First-principles data

compound & symmetry & system & method & result & experiment \\
\hline
orthorhombic BGaN2 & No. 25 & - & MACE-MPA-0+D3(BJ) (machine-learned potential) & lowest zone-center optical phonon frequency (negative if imaginary) -56.71 cm^-1 & - \\
zinc-blende CuCl & F-43m & +2% uniaxial strain along [001] & GFN1-xTB (tight binding) & calculated energy band gap 1.75 eV & unstrained CuCl (F-43m): band gap = 3.5 eV (direct, approximate) \\